Simulation summary

r²SCAN predicts that a pair made of Sc incorporated on the Si sublattice and Sc incorporated on the Si sublattice (Sc_Si–Sc_Si) in 4H-SiC (both on k sites of Si, spin moment 0 μB in charge state 0 and 1 μB in charge state -1, metastable in charge state -1) (remark: the spin is unsure; may be a broken-symmetry spin state; such values missed their lab check) has a FWHM at 0 K of the luminescence from electron capture by a centre of charge 0 of 0.32 eV.

DD-r2SCAN gives interstitial N in C (space group Fd-3m) (net spin 1 μB at charge 0 and 0 μB at charge -1) (remark: such values missed their lab check) a FWHM at 0 K of the luminescence from electron capture by a centre of charge 0 of 0.18 eV and a spectral width of the emission at T = 0 K (h⁺ capture, initial q = -1) of 0.18 eV.

r²SCAN gives N on O's site in hexagonal La2O3 (space group P-3m1) (net spin 0 μB at charge +7 and 1 μB at charge +6, in a metastable form at charge +6) (remark: it has rearranged away from the named sites; one charge is never the lowest (negative U); an unsure charge correction; the host also self-traps holes; such values missed their lab check) a spectral width of the emission at T = 0 K (h⁺ capture, initial q = +6) of 0.40 eV.

DD-r2SCAN gives In on Si's site next to Pt on Si's site in diamond cubic Si (space group Fd-3m) (net spin 0 μB at charge +1 and 1 μB at charge 0) (remark: such values missed their lab check) a spectral width of the emission at T = 0 K (h⁺ capture, initial q = 0) of 0.08 eV.

HSE predicts that a pair made of O incorporated on the N sublattice and H at an interstitial site (O_N–H_i) in wurtzite AlN (space group P63mc) (total magnetic moment 1 μB for q = +1 and 0 μB for q = 0) (remark: one charge is never the lowest (negative U); such values missed their lab check) has a FWHM at 0 K of the luminescence from electron capture by a centre of charge +1 of 0.82 eV.

HISS gives a pair made of Fe incorporated on the Ga sublattice and interstitial N (Fe_Ga–N_i) in wurtzite GaN (total magnetic moment 4 μB for q = +2 and 3 μB for q = +1) (remark: may be a broken-symmetry spin state; such values missed their lab check) a FWHM at 0 K of the luminescence from electron capture by a centre of charge +2 of 0.46 eV.

HSE gives Cr incorporated on the Mg sublattice (Cr_Mg) in rock-salt MgO (total magnetic moment 3 μB for q = +1 and 4 μB for q = 0) (remark: such values missed their lab check) a spectral width of the emission at T = 0 K (h⁺ capture, initial q = 0) of 0.77 eV.

HSE gives Ag incorporated on the In sublattice (Ag_In) in bixbyite In2O3 (space group Ia-3) (6-coordinate In site, mean In–O bond length 2.19 Å, spin-only moments 1 μB (charge +1) and 0 μB (charge 0), charge +1 in a higher-lying local minimum) (remark: such values missed their lab check) a FWHM at 0 K of the luminescence from electron capture by a centre of charge +1 of 0.46 eV.

HISS gives a pair made of Li incorporated on the Ga sublattice and H at an interstitial site (Li_Ga–H_i) in β-Ga2O3 (space group C2/m) (4-coordinate Ga site, mean Ga–O bond length 1.84 Å, spin-only moments 2 μB (charge +1) and 1 μB (charge 0)) (remark: such values missed their lab check) a FWHM at 0 K of the luminescence from electron capture by a centre of charge +1 of 0.64 eV.

HSE gives a pair made of Ca incorporated on the Hf sublattice and a missing O atom (Ca_Hf–V_O) in m-HfO2 (3-coordinate O site, mean O–Hf bond length 2.08 Å, spin-only moments 0 μB (charge +2) and 1 μB (charge +1), charge +1 in a higher-lying local minimum) (remark: one charge is never the lowest (negative U); such values missed their lab check) a FWHM at 0 K of the luminescence from electron capture by a centre of charge +2 of 0.47 eV.

DD-r2SCAN gives Ge on Al's site in alpha-Al2O3 (space group R-3c) (net spin 0 μB at charge +1 and 1 μB at charge 0) (remark: one charge is never the lowest (negative U); such values missed their lab check) a spectral width of the emission at T = 0 K (h⁺ capture, initial q = 0) of 0.91 eV.

r²SCAN gives a pair made of an As-on-Ga antisite defect and a missing Ga atom (As_Ga–V_Ga) in zinc-blende GaAs (total magnetic moment 1 μB for q = 0 and 0 μB for q = -1) (remark: depends on the cell's size; such values missed their lab check) a FWHM at 0 K of the luminescence from electron capture by a centre of charge 0 of 0.10 eV and a spectral width of the emission at T = 0 K (h⁺ capture, initial q = -1) of 0.08 eV.

DD-r2SCAN predicts that Ag on Hf's site in HfZrO4 (space group Pc) (net spin 0 μB at charge -1 and 1 μB at charge -2) (remark: the host also self-traps holes; such values missed their lab check) has a spectral width of the emission at T = 0 K (h⁺ capture, initial q = -2) of 0.51 eV.